Computed values

Au<sub>7</sub>Zn<sub>2</sub>Ga<sub>2</sub> (space group Imm2) | BEEF-vdW | near-Fermi-level density of states (DOS, window half-width ≈ 0.4 eV): 0.285 states/eV per atom
GdFe2 (space group Fd-3m), Mn substituting for Fe, 1 in 16 | DFT (r2SCAN) | near-Fermi-level density of states (DOS, window half-width ≈ 0.4 eV): 0.930 states/eV per atom | degree of spin polarisation around E<sub>F</sub>: -59.09 % | M<sub>tot</sub> per cell: 89.55 μB | maximum site-projected spin moment: 6.573 μB
Sb5Se8 (space group F-43m), S substituting for Se (3-fold site), 1 in 32 | r2SCAN+SOC (remark: doubtful: the cells may differ in a second way, such as a distortion that only some of them made, so their differences needn't come from the stated change) | near-Fermi-level density of states (DOS, window half-width ≈ 0.4 eV): 0.193 states/eV per atom
L1₁-ordered PtCu, Al atom occupying a Cu lattice site (Al<sub>Cu</sub>), substituted fraction x = 1/16 | hybrid DFT (HSE06) | near-Fermi-level density of states (DOS, window half-width ≈ 0.4 eV): 0.346 states/eV per atom
1T-platinum(IV) selenide (space group P-3m1), neutral N interstitial (N<sub>i</sub>), 27 atoms/cell | r2SCAN+D3(BJ)-ATM | near-Fermi-level density of states (DOS, window half-width ≈ 0.4 eV): 0.218 states/eV per atom
Ba2Pt6BGe (space group R-3m), O substituting for B, 1 in 4 | hybrid DFT (HSE06) (remark: doubtful) | near-Fermi-level density of states (DOS, window half-width ≈ 0.4 eV): 0.228 states/eV per atom
FeNiGa<sub>2</sub> (space group P4/mmm), Zn atom occupying a Ga lattice site (Zn<sub>Ga</sub>), substituted fraction x = 1/16 | DFT-LDA | near-Fermi-level density of states (DOS, window half-width ≈ 0.4 eV): 0.576 states/eV per atom
MoSiC2 (space group P1) | DFT (r2SCAN) | near-Fermi-level density of states (DOS, window half-width ≈ 0.4 eV): 0.349 states/eV per atom
AuSnBi<sub>2</sub> (space group P4/nmm) | vdW-DF2 | near-Fermi-level density of states (DOS, window half-width ≈ 0.4 eV): 0.555 states/eV per atom
Mn<sub>4</sub>CrSe<sub>8</sub> (space group R-3m), Co atom occupying a Mn lattice site (Co<sub>Mn</sub>) (site 1 of 2), substituted fraction x = 1/8 | DFT (PBEsol) | near-Fermi-level density of states (DOS, window half-width ≈ 0.4 eV): 0.591 states/eV per atom | degree of spin polarisation around E<sub>F</sub>: -19.33 % | M<sub>tot</sub> per cell: 29.47 μB | maximum site-projected spin moment: 3.829 μB
Mg<sub>2</sub>FeCo<sub>3</sub> (space group R-3m), neutral Co-on-Fe antisite defect (Co<sub>Fe</sub>), 24 atoms/cell | hybrid DFT (HSE06) | near-Fermi-level density of states (DOS, window half-width ≈ 0.4 eV): 0.269 states/eV per atom | degree of spin polarisation around E<sub>F</sub>: -3.93 % | M<sub>tot</sub> per cell: 31.34 μB | maximum site-projected spin moment: 3.268 μB
BaYCu<sub>2</sub>Ge<sub>2</sub> (space group P-3m1), neutral O interstitial (O<sub>i</sub>), 24 atoms/cell | DFT (r2SCAN) | near-Fermi-level density of states (DOS, window half-width ≈ 0.4 eV): 0.347 states/eV per atom
6H-barium ruthenium trioxide (space group P6<sub>3</sub>/mmc), P atom occupying an O lattice site (P<sub>O</sub>) (site 2 of 2), substituted fraction x = 1/18 | r2SCAN+D3(BJ)-ATM | near-Fermi-level density of states (DOS, window half-width ≈ 0.4 eV): 0.591 states/eV per atom
CaAu<sub>2</sub>Ge<sub>2</sub> (space group I4/mmm), neutral H interstitial (H<sub>i</sub>), 25 atoms/cell | DFT (PBEsol) | near-Fermi-level density of states (DOS, window half-width ≈ 0.4 eV): 0.305 states/eV per atom
In<sub>5</sub>AlAs<sub>3</sub>Sb<sub>3</sub> (space group Amm2), neutral vacant In site (Vac<sub>In</sub>) (5-fold site), 24 atoms/cell | hybrid DFT (HSE06) | near-Fermi-level density of states (DOS, window half-width ≈ 0.4 eV): 0.301 states/eV per atom
HfNbCr<sub>4</sub> (space group F-43m), vanadium atom occupying a Cr lattice site, substituted fraction x = 1/16 | DFT (PBEsol) | near-Fermi-level density of states (DOS, window half-width ≈ 0.4 eV): 0.719 states/eV per atom
HfNbSn<sub>2</sub>S<sub>8</sub> (space group P3m1), Te atom occupying a S lattice site (Te<sub>S</sub>) (site 7 of 8), substituted fraction x = 1/24 | optB86b-vdW (remark: doubtful: the cells may differ in a second way, such as a distortion that only some of them made, so their differences needn't come from the stated change) | near-Fermi-level density of states (DOS, window half-width ≈ 0.4 eV): 0.229 states/eV per atom
Pt5Se8Te2 (space group P3m1), P substituting for Se (site 2 of 8), 1 in 32 | r2SCAN+D3(BJ) | near-Fermi-level density of states (DOS, window half-width ≈ 0.4 eV): 0.265 states/eV per atom
HgSb<sub>2</sub> (space group P-3m1), Bi atom occupying a Sb lattice site (Bi<sub>Sb</sub>), doped with 8.33% bismuth | HSE03 | near-Fermi-level density of states (DOS, window half-width ≈ 0.4 eV): 0.295 states/eV per atom
Y<sub>2</sub>Ir<sub>3</sub>Ga (space group R-3m) | rev-vdW-DF2 | near-Fermi-level density of states (DOS, window half-width ≈ 0.4 eV): 0.637 states/eV per atom
RuPt8 (space group I4/mmm) | DFT (PBEsol) | near-Fermi-level density of states (DOS, window half-width ≈ 0.4 eV): 1.501 states/eV per atom
La<sub>2</sub>Zn<sub>5</sub>Al<sub>3</sub> (space group C222), Ga atom occupying an Al lattice site (Ga<sub>Al</sub>) (5-fold site), substituted fraction x = 1/9 | hybrid DFT (HSE06) | near-Fermi-level density of states (DOS, window half-width ≈ 0.4 eV): 0.346 states/eV per atom
La<sub>4</sub>RhPtTe<sub>2</sub> (space group P2/m), neutral Rh-on-Te antisite defect (Rh<sub>Te</sub>) (site 1 of 2), 32 atoms/cell | r2SCAN+SOC | near-Fermi-level density of states (DOS, window half-width ≈ 0.4 eV): 0.593 states/eV per atom
Sn5Ge6Si5 (space group P3m1), neutral Sn vacancy (next to 3 Ge and 1 Si), 64-atom cell | DFT (PBEsol) | near-Fermi-level density of states (DOS, window half-width ≈ 0.4 eV): 0.184 states/eV per atom